Simulation summary

Q: What does HSE12 give for a (11-20)-oriented AlIn<sub>4</sub>N<sub>2</sub>As<sub>3</sub> surface [#160] (t<sub>film</sub> = 5.9 Å) (remark: doubtful: this k-mesh is coarse for a metal)?
A: The electron affinity (EA) is 4.31 eV.

Task: estimate the HSE06 result for a (001)-oriented film of PbBa<sub>4</sub>At<sub>4</sub> (~11 Å thick, indexed on the ordered crystal's axes).
Answer: electron affinity (EA) 2.54 eV

Q: What does TM give for a (001)-oriented ScYO<sub>3</sub> surface [#62] (t<sub>film</sub> = 10.8 Å)?
A: The electron affinity (EA) is 2.23 eV.

Q: What does PBEsol+D3(BJ) give for a (001)-oriented AlP surface [#136] (t<sub>film</sub> = 7.8 Å)?
A: The electron affinity (EA) is 3.93 eV.

Task: estimate the mBEEF result for a (11-20)-oriented TlKO<sub>2</sub> surface [#166] (t<sub>film</sub> = 8.6 Å).
Answer: electron affinity (EA) 3.17 eV

Q: What does TASK give for an ultrathin sheet of Bi<sub>2</sub>BaO<sub>4</sub> [#166] (layer count 3)?
A: The electron affinity (EA) is 0.78 eV.

Task: estimate the WC result for the (11-20) facet of KAuCl2 [P6_3/mmc] (slab thickness = 12.4 Å).
Answer: electron affinity (EA) 2.02 eV

Task: estimate the r²SCAN+D3(BJ) result for a (100)-oriented BiCdBaF surface [#129] (t<sub>film</sub> = 9.3 Å).
Answer: electron affinity (EA) 2.20 eV